Calculated properties

Formula; Case; Method; Remark; Result
h-BN on monolayer WSe2; "Se atom (bonded to 3 W at 2.52 Å; 1.6 Å into the monolayer WSe2 from the interface) in a stack"; HSE06 ΔSCF on HSE06+D3(BJ) geometries; "atoms' shifts narrowly missed their lab check; one small model of the interface"; core-level Se 3d binding-energy shift (relative to the mean line inside the monolayer WSe2) 0.00 eV
O diffusion along the Σ3(111)[1-10] symmetric tilt GB in fcc Al; -; PBEsol; the same calculation in r2SCAN missed its lab check; "O interstitial migration barrier along [1-10] 0.78 eV; O interstitial migration barrier along [11-2] 0.78 eV"
NH2/RuAl(110), clean surface; molecular adsorption, coverage 1.00 nm⁻²; r2SCAN+rVV10; -; "length of the shortest adsorbate-to-surface N-Ru bond 2.09 Å; largest N-H bond length change, adsorbed minus free molecule -0.011 Å"
gas-phase reaction AgCl(PMe3) → AgCl + PMe3; -; a collision-limit estimate on ωB97M(2)//PBE0-D3(BJ); not checked against measurements; "common logarithm of an upper bound on the high-pressure-limit rate constant in s⁻¹ at 200 °C -2.6; common logarithm of an upper bound on the high-pressure-limit rate constant in s⁻¹ at 300 °C 0.9; common logarithm of an upper bound on the high-pressure-limit rate constant in s⁻¹ at 400 °C 3.4"
bare α-quartz SiO2(0001), closed by siloxane bridges; "band of the rock of CH3 bonded to C (mixed with the C-C stretch of CH3 bonded to C; N-C stretch of CH2 bonded to C and N; the 3rd highest in wavenumber of 4 such; 3 modes per cell) at the reacting site after the step Hf(NEtMe)4 → Hf(NEtMe)3* + NEtMe*, cell area 1.4 nm²"; r2SCAN+rVV10; the product may have lower forms; portion of the band attributable to the stated motion 21 %
antiparallel bilayer of GaS in AbbA CbbC stacking; stacking notation starts at the bottom, capitals mark anions; r2SCAN+rVV10; not checked against measurements; theoretical band-gap energy 2.40 eV
gas-phase dissociative ionization e⁻ + HfMeCl3 → HfMeCl2 + Cl⁺ + 2 e⁻; -; PBE0-D3(BJ)//ωB97X-D3(BJ); not checked against measurements; thermochemical onset at 0 K 18.34 eV
interstitial H in amorphous Ga-Zn oxide (Ga:Zn = 1:2); mean over 7 sites with 1 Ga + 1 Zn around the hydroxyl's O, Fermi level at the conduction band minimum, against ½H2; HSE06; "a learned potential made the glass; not checked against measurements"; formation energy in charge state +1 -0.34 eV
AlN(10-10), with one NH2 on each top Al and one H on each top N, after adsorbing 1.1 HF per nm²; 0.93 nm² surface cell; HSE06//r2SCAN+rVV10; -; shift of the vacuum level from the unmodified surface, relative to the potential deep in the slab 0.08 eV
CH3CHCHC_ads → CH2CHCHC_ads + H_ads on silicon-terminated tetragonal WSi2(112); -; optB88-vdW//rev-vdW-DF2; "not checked against measurements; the surface itself rearranges"; ΔE_r (each adsorbed species calculated separately) -0.23 eV
yttrium-doped wurtzite Al0.75Sc0.25N (16.7% of cation sites); (0001) growth plane, -1% biaxial strain, one quasi-random Al28Sc12Y8N48 simulation cell, free of domain walls; LDA; not checked against measurements; "elastic constant C11 266 GPa; elastic constant C12 155 GPa; elastic constant C13 137 GPa; elastic constant C33 194 GPa; elastic constant C44 82 GPa"
Si(100)-(2×1), with one H on each dimer atom; -; r2SCAN+rVV10; a thin slab's edges, which may be those of its other face; "energy of the top of the valence band relative to the vacuum level -5.19 eV; absolute CBM position (vacuum level at 0) -3.77 eV"